Computed values

Calculations on vacancy-trapped helium in platinum (Fm-3m) (vacancies in equilibrium, under 1 bar of He, if no compound forms) with r2SCAN meta-GGA (remark: not checked against measurements; run without spin, though r2SCAN would give the crystal moments) yield a common logarithm of the equilibrium He-to-host atom ratio in solid solution at 100 °C of -31.1, a common logarithm of the equilibrium He-to-host atom ratio in solid solution at 400 °C of -20.0 and a common logarithm of the equilibrium He-to-host atom ratio in solid solution at 800 °C of -14.8. With r2SCAN meta-GGA, we obtain for polar orthorhombic ZrO2 (space group 29) with cation-site In at 6.25% and compensating O vacancies on 1.56% of the O sublattice ((111) film at 0% biaxial strain, one quasi-random Zr30In2O63 cell, uniform polarization reversal with the polar and spacer layers swapping roles) (remark: the same calculation in r2SCAN+rVV10 missed its lab check; real films switch at far lower fields) an intrinsic switching field from the maximum slope of the energy path, forward of 7.9 MV/cm and a backward-switching intrinsic E_c, from the steepest gradient of the energy–polarization path of 7.3 MV/cm. With r2SCAN meta-GGA, we obtain for an Hf atom dissolved interstitially in amorphous Ti47N33O20 (relaxed from the largest voids, mean over sites) (remark: this method missed its lab check; a learned potential made the glass; single hops understate the barrier to diffusion) a minimum migration energy for one hop of 1.69 eV and an E_sol at the TS of the minimum-barrier hop (vs. bulk Hf) of 1.08 eV. With r2SCAN meta-GGA, we obtain for H at an interstitial site in amorphous In-Sn oxide (In:Sn = 5:1 at. ratio) (155-atom sample no. 4) (remark: a learned potential made the glass; the activation energy is too high, to judge by measurements on In-Ga-Zn oxides) a minimax barrier for long-range diffusion starting at the lowest-energy site, charge state +1 of 1.49 eV. Calculations on polar orthorhombic Hf0.5Zr0.5O2 (space group Pca2_1) with 12.5% of the cations replaced by Sc and 6.25% by Mo (stress-free, one quasi-random Hf13Zr13Sc4Mo2O64 cell, uniform polarization reversal through the tetragonal structure) with r2SCAN+rVV10 yield a cell volume per cation at the saddle point of 33.63 Å3 and a calculated band gap (at the transition state) of 2.29 eV. Calculations on the HfF4 + SiH2I2 → HfF3I + SiH2FI ligand-exchange transition state in the gas phase (singlet path) with ωB97X-D3(BJ) yield an imaginary-mode wavenumber (magnitude) of 135 cm-1 and a net charge of the first reactant fragment from Hirshfeld population analysis of -0.09 e. With CCSD(T)//ωB97X-D3(BJ), we obtain for the gas-phase ion-pair formation e⁻ + SiBr(NMe2)2 → Si(NMe2)2⁺ + Br⁻ + e⁻ (remark: not checked against measurements) a thermodynamic threshold (T = 0 K) of 6.41 eV. Calculations on an O atom (bonded to 3 Ga at 1.84 to 1.97 Å) in amorphous In-Ga-Zn-O (In:Ga:Zn = 2:3:1) (defect-free, quenched sample 4) with r2SCAN with semicore states (remark: such values missed their lab check; a learned potential made the glass) yield a ¹⁷O quadrupole coupling constant (C_Q) of 5.29 MHz. Calculations on the band of the Si-Cl stretch of Cl bonded to Si (one mode per cell) at the reacting site after the step SiHCl3(g) → SiHCl2* + Cl* (at the two atoms of one dimer (bare Si and bare Si)) on Si(001)-(2×1) slab with the remaining surface sites passivated by chlorine (2.4 nm² cell) with rev-vdW-DF2 (remark: the product may have lower forms) yield an average bond length for the stretching mode of 2.080 Å. Calculations on GaAs (F-43m) with Hg on 6.25% of the Ga sites (1.4×10²¹ cm⁻³) (periodic array of neutral dopants, at the undoped r2SCAN lattice, site symmetry -43m) with r2SCAN meta-GGA (remark: not checked against measurements) yield an average Hg nearest-neighbor distance of 2.580 Å, a Hg off-centering distance of 0.00 Å and a mean nearest-neighbour distance at the substitution site in the pristine host of 2.454 Å. Calculations on the reactant complex of the gas-phase protolysis VCl4 + CH3CH(CH3)OH → V(CH3CH(CH3)O)Cl3 + HCl (doublet) with ωB97X-D3(BJ) yield a relative entropy at 298 K and 1 bar (vs. separated reactants) of -163.2 J/(mol K), a net charge of the first reactant fragment from Hirshfeld population analysis of -0.24 e and a net spin population on the first reactant fragment of 0.99. With r2SCAN meta-GGA, we obtain for the V_C–H_i complex in carbon (Fd-3m) (net spin 0 μB at charge +1 and 1 μB at charge 0) (remark: may be a broken-symmetry spin state; this method missed its lab check) a (+1/0) defect level above the top of the valence band of 0.22 eV and a (+1/0) defect level below the bottom of the conduction band of 4.14 eV.